Computed values

amorphous InGaZnO4, In atom (bonded to 6 O at 2.05 to 2.37 Å), defect-free, quenched sample 7 by LAK on r2SCAN geometries (remark: such values missed their lab check, which had only other elements; a learned potential made the glass) => indium-115 quadrupolar coupling C_Q -210 MHz